{"formula": "TaNbW₂Mo₂", "sg": "Amm2", "case": "+1.6% biaxial strain in the (100) plane", "xc": "GGA-PBE", "density of states within about 0.2 eV of the Fermi level [states/eV per atom]": 0.488}
{"formula": "LiHgH₂", "sg": "P4/mmm", "case": "at 10 GPa", "xc": "LDA", "density of states within about 0.2 eV of the Fermi level [states/eV per atom]": 0.123}
{"formula": "HfNb", "sg": "Cmmm", "xc": "GGA-PBE", "density of states within about 0.2 eV of the Fermi level [states/eV per atom]": 1.656, "mean Fermi velocity [10⁵ m/s]": 4.092, "energy relative to the CuPt type structure [meV/atom]": -90.84}
{"formula": "ordered ReS₁.₅Te₀.₅", "sg": "P3m1", "case": "on the lattice of W2S3Te", "xc": "PBE+D3(BJ)", "density of states within about 0.2 eV of the Fermi level [states/eV per atom]": 0.707, "spin polarisation near the Fermi level [%]": 16.72, "largest spin moment on one atom [μB]": 0.444}
{"formula": "hcp Ru", "sg": "P63/mmc", "xc": "GGA-PBE", "density of states within about 0.2 eV of the Fermi level [states/eV per atom]": 0.819, "mean Fermi velocity [10⁵ m/s]": 6.423}
{"formula": "NaCl-type mercury sulfide", "xc": "GGA-PBEsol", "density of states within about 0.2 eV of the Fermi level [states/eV per atom]": 0.436, "mean Fermi velocity [10⁵ m/s]": 5.650, "shear modulus (Hill average) [GPa]": 21.63, "Young's modulus (Hill average) [GPa]": 59.66, "elastic constant C11 [GPa]": 106.6, "elastic constant C12 [GPa]": 70.39}
{"formula": "Si₅C₃Ge₂", "sg": "I-4m2", "case": "-0.8% biaxial strain in the (001) plane", "xc": "PBE+SOC", "density of states within about 0.2 eV of the Fermi level [states/eV per atom]": 0.225}
{"formula": "L10 ZnPd", "sg": "P4/mmm", "xc": "WC", "density of states within about 0.2 eV of the Fermi level [states/eV per atom]": 0.206, "mean Fermi velocity [10⁵ m/s]": 11.86}
{"formula": "LaPbAlNbO₆", "sg": "F-43m", "case": "at 5 GPa", "xc": "r²SCAN", "density of states within about 0.2 eV of the Fermi level [states/eV per atom]": 0.518}
{"formula": "MoReS₄", "case": "sheet", "xc": "r²SCAN", "density of states within about 0.2 eV of the Fermi level [states/eV per atom]": 0.483}
{"formula": "FePtPd₂", "sg": "Fm-3m", "case": "at 2 GPa", "xc": "GGA-PBE", "density of states within about 0.2 eV of the Fermi level [states/eV per atom]": 0.758, "mean Fermi velocity [10⁵ m/s]": 3.057, "spin polarisation near the Fermi level [%]": -25.02, "largest spin moment on one atom [μB]": 3.345}
{"formula": "Ag₅CuSn₂", "sg": "Pm", "case": "-1% uniaxial strain along [100]", "xc": "r²SCAN", "density of states within about 0.2 eV of the Fermi level [states/eV per atom]": 0.239}